Simulation summary

rev-vdW-DF2 run on a-SiO2 terminated by OH at an areal density of 4.1 nm⁻², band of the C-H stretch of CH bonded to two C and Hf (5 modes per cell) at the reacting site after the step O-H* + (O)2Hf(C5H5)(NMe2)* → (O)3Hf(C5H5)* + HNMe2 (earlier: HfCp(NMe2)3 binds at O-H and loses NMe2 as HNMe2, then the grafted group loses NMe2 as HNMe2 to another O-H), simulation cell of 1.5 nm² (remark: one small patch, and a learned potential made the glass; the product may have lower forms) finished: mean bond distance of the stretching bonds = 1.089 Å